When a Zn atom (bonded to 4 O; 3.36 Å from the defect) at an O vacancy (charge +2; the missing O was bonded to 1 Ga and 2 Zn; nearest metals Zn at 2.1 Å, Zn at 3.1 Å, Zn at 3.3 Å, Zn at 3.4 Å and In at 3.4 Å) in low-density amorphous InGaZnO4 (5.24 g/cm³) is calculated with r²SCAN (remark: such values missed their lab check; a learned potential made the glass; includes a lasting rearrangement of the glass; the sign means little, as η is near 1), the QCC C_Q for Zn-67 is 25.2 MHz and the electric field gradient asymmetry parameter is 0.99.